formula  system  theory  remark  result
CHCHC* on the N-terminated ε-TaN(10-11) surface  -  rev-vdW-DF2  -  shortest C-N distance (adsorbate C, surface N) 1.45 angstrom; shortest C-Ta distance (adsorbate C, surface Ta) 2.07 angstrom; maximum C-C bond length within the adsorbate 1.49 angstrom; C-H bond length of the adsorbed species 1.10 angstrom
adsorbed C2H2 on the NH-terminated TiN(111) surface, with NH groups occupying all of the next N positions  molecular adsorbate, areal density 1.08 nm⁻²  r2SCAN+rVV10  an idealized termination  shortest adsorbate–surface C–N distance 1.40 angstrom; maximum change in C–C bond length upon adsorption 0.149 angstrom; largest change in carbon-hydrogen bond length on adsorption 0.024 angstrom